Simulation summary

Task: estimate the r2SCAN+rVV10 result for wurtzite AlN with In on 16.7% of the cation sites, with the dopants filling adjacent basal planes in turn (stress-free, Al40In8N48 cell, lowest unconstrained path found for polarization reversal in 48 formula units) (remark: not checked against measurements).
Answer: ferroelectric switching barrier 99.3 meV per formula unit

Q: What does HSE06 give for a Ga dangling bond with two As and one O back-bond near the Al₂O₃/cation-terminated In₀.₅Ga₀.₅As(001) interface (0.5 Å into the In0.5Ga0.5As from interface 2, the lower cation-terminated (001) face of In0.5Ga0.5As against Al2O3, total charge 0, reaction: Ga-H → bare Ga + H in a nearby bond) (remark: one path at one site in one model; the bonds that change differ from those named; the products have a lower arrangement; not checked against measurements)?
A: The ETS − EFS is 0.31 eV and the reaction energy, ΔE is 0.85 eV.

Task: estimate the r2SCAN ΔSCF on r2SCAN+rVV10 geometries result for a C atom (in C2H5S; bonded to 2 H, C and S) of the adsorbed product of the step OH* + EtSH → SEt* + H2O on ZnO(0001) (wurtzite, hydroxylated, 5.6 bridging OH/nm²) (surface coverage 0.92 nm⁻²) (remark: its lab check passed, but had no case like this; the slab has an unscreened polarization field; the slab's own field lowers the top's lines by roughly 0.2 eV against the substrate's; the product may have lower forms).
Answer: C 1s binding energy (referenced to the vacuum level of the adsorbate-free surface, calibrated to one measured line) 288.87 eV

Q: What does HSE06 ΔSCF on r2SCAN+rVV10 geometries give for a Hf atom (bonded to 4 O) of gaseous tetrakis(tert-butoxo)hafnium (Hf(OtBu)4) (molecule in vacuo) (remark: its lab check passed, but lacked some of these elements; its calibration, in a metal, may not carry over; less sure for a transition metal in a compound)?
A: The Hf 4f7/2 XPS binding energy on the vacuum scale with single-line experimental calibration is 21.09 eV.

Task: estimate the r²SCAN result for an O atom (neighbours Ga at 1.79 Å (which has 4 O), Ga at 1.80 Å (3 O); 2.81 Å from the defect) at an O vacancy holding one H (charge -1; as H on metal; the missing O was bonded to 2 In, 1 Ga and 1 Zn; nearest metals Ga at 1.7 Å, Zn at 2.6 Å, In at 2.6 Å, In at 3.0 Å and Zn at 3.4 Å) in amorphous InGaZnO₄ with a low mass density of 4.75 g cm⁻³ (remark: such values missed their lab check; a learned potential made the glass; it may ionize in a larger cell; metals trap two of the electrons, and in HSE06 such forms are almost never as stable as charge +1; includes a lasting rearrangement of the glass).
Answer: oxygen-17 quadrupolar coupling C_Q -6.45 MHz and asymmetry ηQ of the quadrupole coupling tensor 0.62

Q: What does RPBE//r2SCAN+rVV10 give for the reaction SiCl3* → SiCl2* + Cl* (decomposition of an adsorbed fragment; the group's Cl moves to a surface Ge atom that is two bonds from its site, and its Si atom bonds to a surface Ge atom that is two bonds from its site) at the two atoms of one dimer (Ge-SiCl3 and Ge-Cl) on (001)-(2×1) surface of Si with a Ge surface layer one atom thick, clean away from the reaction site (in-plane supercell area 2.36 nm²) (remark: r2SCAN+rVV10 missed its lab check on barriers; a state with two lone dangling bonds may have a lower, spin-polarized form)?
A: The forward activation energy is 1.29 eV and the energy barrier of the reverse step is 0.72 eV.

Q: What does ωB97M-V/SMD//B3LYP-D4 with 12 explicit outer waters and a learned potential's vibrations give for the aqueous conversion of [Ge(C4H3O6)(OH)3]²⁻ (trigonal bipyramidal, singlet, ligand bound by 1 alcohol O and 1 carboxyl O, protonated at alcohol O) to [Ge(C4H3O6)(OH)3(H2O)]²⁻ (octahedral, singlet, ligand bound by 1 alcohol O and 1 carboxyl O, protonated at alcohol O) (balanced by liquid water; ligand, in any protonation state: L-tartrate) (remark: not checked against measurements; unsure by about 10 kJ/mol)?
A: The Gibbs energy change under standard-state conditions at 25 °C is 2.0 kJ mol⁻¹.

Q: What does r2SCAN+rVV10 give for the etch step (*O)2SiF(OH) + HF(g) → (*O)2SiF2 + H2O(g) (HF replacing OH) on α-quartz SiO₂(0001) slab at a geminal hydroxyl coverage of 9.7 OH/nm² (A_cell = 1.44 nm²)?
A: The d(Si–F) of the new bond in the product is 1.58 Å.

Q: What does r2SCAN+rVV10 give for HNMe2 adsorbed on GaN(0001), with NH2 on three in four of the top Ga atoms and NH3 on the rest (molecularly adsorbed at 0.95 per nm²) (remark: the slab has an unscreened polarization field)?
A: The shortest hydrogen bond donated by surface N-H groups, H···N distance is 2.28 Å.

Q: What does rev-vdW-DF2 give for the reaction Ru(EtCp)(dmpd)* → Ru(CH3C(CH)CHC(CH2)CH3)(EtCp)* + H* on Ru(0001) precovered with 0.6 dmpd per nm² (1.59 nm² cell, dmpd: 2,4-dimethylpentadienyl) (remark: this method missed its lab check on clean surfaces' barriers)?
A: The forward barrier Ea,fwd, referenced to the adsorbed reactant is 0.45 eV.

Q: What does ωB97M-V//ωB97X-D3(BJ) give for the gas-phase dissociative ionization e⁻ + GeH2Et2 → GeHEt2 + H⁺ + 2 e⁻ (remark: not checked against measurements)?
A: The thermochemical reaction threshold ΔE(0 K) is 17.04 eV.

Task: estimate the HSE06 result for C replacing Si next to a Si vacancy in β-Si₃N₄ (charge 0, spin 1, about C1 symmetry, nucleus: N with 1 N at 1.37 Å and 2 Si at 1.84 to 1.85 Å, 3.12 Å from the atom with the most spin) (remark: the ground state is unsure).
Answer: net p-electron spin within the atom's projector augmented-wave sphere 0.316 electrons

Task: estimate the PBEsol ΔSCF on r2SCAN+rVV10 geometries result for a C atom (bonded to 3 H and N, and to Mo of the surface) of intact adsorbed Ta(NMe2)5 on pristine Mo(110) (surface coverage 0.89 nm⁻²) (remark: its lab check passed, but had no case like this; partly dissociated, with a bond stretched by over 18%; at best metastable, as a reacted form is lower).
Answer: C 1s BE (vs. EF, one-point calibration to experiment) 285.39 eV

Q: What does r²SCAN give for hydrogen interstitial defect in a-In-W-O, In/W = 5/1 (two H–In bonds (1.89 Å, 1.96 Å), first O neighbour of H at 2.21 Å, defect in the -1 charge state) (remark: a learned potential made the glass; this method's wavenumbers just missed their lab check)?
A: The harmonic ν_max of H is 1269 cm-1 and the Bader charge of the hydrogen atom is -0.40 e.

Task: estimate the ωB97M-V//ωB97X-D3(BJ) result for gaseous SnH3(NMe2) (name: (dimethylamido)trihydridotin) (remark: not checked against measurements; the ion is at best metastable).
Answer: adiabatic electron affinity (EA_a) -0.21 eV and VDE of the anion 1.26 eV

Task: estimate the ωB97M-V//ωB97X-D3(BJ) result for gaseous Ni(dmap) (name: (1-dimethylamino-2-propoxo)nickel).
Answer: energy change of the cation on relaxation from the neutral geometry -0.22 eV

Task: estimate the GGA-PBEsol result for F migration by the interstitial mechanism in diamond cubic Si (space group Fd-3m) (path: the lowest for long-range travel, charge -1) (remark: the same calculation in r2SCAN missed its lab check).
Answer: lowest principal value of the migration dipole tensor, P_saddle − ⟨P_ground⟩ with the ground state averaged over its orientations (positive when it dilates the lattice) -6.5 eV, intermediate principal value of the saddle-point elastic dipole tensor relative to the orientation-averaged ground state (positive = expansive) 3.7 eV and ΔP_max, largest principal elastic dipole of the transition state after subtracting the orientation-averaged ground-state dipole (positive for dilatation of the crystal) 3.7 eV

Q: What does PBE0-D3(BJ) give for the gas-phase reaction SiH3(CH2tBu) → SiH3 + CH2tBu?
A: The bond dissociation enthalpy at 298 K is 342.1 kJ mol⁻¹ and the reaction entropy ΔSr (298 K, 1 bar) is 181 J/(mol K).

Task: estimate the r²SCAN result for a Zn atom (neighbours O at 1.91, 1.95, 1.97 and 2.07 Å; nearest metal Ga at 2.98 Å; 3.6 Å from the defect) at an O vacancy holding one H (charge 0; as H on metal; the missing O was bonded to 2 Ga and 1 Zn; nearest metals Zn at 1.6 Å, Ga at 1.9 Å, Ga at 2.2 Å, Zn at 3.3 Å and Zn at 3.6 Å) in amorphous Ga-Zn oxide (Ga:Zn = 2:1) (remark: not checked against measurements; a learned potential made the glass; the isotropic part lacks core polarization; this form is never the stable one in HSE06).
Answer: isotropic value of the ⁶⁷Zn hyperfine A tensor -10.0 MHz, ⁶⁷Zn hyperfine principal value (smallest in magnitude) -9.4 MHz, ⁶⁷Zn hyperfine tensor eigenvalue of second-largest magnitude -10.1 MHz and largest-magnitude principal value of the ⁶⁷Zn hyperfine tensor -10.6 MHz

Task: estimate the r2SCAN+rVV10 result for CH₃F adsorbed on the clean W(110) surface (molecularly adsorbed at 0.88 per nm²).
Answer: d_min(F_ads-W_surf) 2.35 Å, largest change in C–F bond distance upon adsorption 0.041 Å and largest change in C–H bond distance upon adsorption -0.003 Å

Q: What does r2SCAN+SOC give for Ba3Al2Ge2 (space group Immm) (r2SCAN structure, axes a < b < c)?
A: The average Fermi velocity is 3.86 ×10⁵ m/s.

Task: estimate the rev-vdW-DF2 result for the Ni_Co defect 0.7 Å beneath the Si-terminated (111) surface of CoSi₂.
Answer: Δz of Ni from the topmost clean-surface atoms (positive outward) -0.65 Å, shift of Ni from its lattice site 0.03 Å, shortest d(Ni–Si) 2.32 Å, Bader effective charge of Ni -0.90 e and largest shift in a host atom's position 0.05 Å

Task: estimate the r2SCAN+rVV10 result for an F atom (bonded to W, and to Al of the surface; F-W 2.09 Å, F-surface Al 1.80 Å) of intact adsorbed WF6 on bare α-Al2O3(0001) (coverage 0.73 per nm²) (remark: partly dissociated, with a bond stretched by over 18%; at best metastable, as a reacted form is lower; a bond of the surface opens).
Answer: height relative to the topmost heavy atom of the surface before adsorption 2.0 Å

Q: What does HSE06 on r2SCAN+rVV10 geometries give for Pca2₁ ZrO₂ with 3.12% Be on cation sites, compensated by vacancies on 1.56% of O sites ((111) film, equibiaxial strain 0%, one SQS realization, cell contents Zr₃₁BeO₆₃) (remark: not checked against measurements)?
A: The computed band gap (counting any defect levels) is 5.14 eV.